Simulation summary

compound	space group	system	lab value	functional	remark	calculated smallest valence-to-conduction band gap at the same k-point [eV]
8H-CSi	P63mc	-	CSi (cubic, F-43m): smallest direct gap = 6.0 eV (300 K)	PBEsol	-	2.754
magnesium zinc oxide MgZn5O6	R3	under 4 GPa pressure	-	AM05+U	-	1.768
Ga4NPSb2	I-4	-	-	LDA	-	0.375
GeSe2Sn	Pmc21	under uniaxial strain of +2% in the [100] direction, other dimensions fixed	-	GLLB-SC	-	1.546
Ga4AlIn3P8	R3m	-	-	HSE06	-	1.961
InAlO3	I4/mcm	-	-	LDA	-	0.692
BaTiO3	Amm2	-	BaTiO3 (tetragonal, P4mm): smallest direct gap = 3.13 eV (single crystal, 298 K, from k^2 extrapolation, optical absorption edge)	LDA	-	2.179
AlAsGaSb	Pmm2	-	-	PBEsol	doubtful: the gap is so narrow that the bands may be crossed or inverted	0.258